First-principles data

Within PBEsol, the rhombohedral Ag3Al4(10-11) surface (#166) (7.6 Å slab) is found to have a work function of 4.31 eV.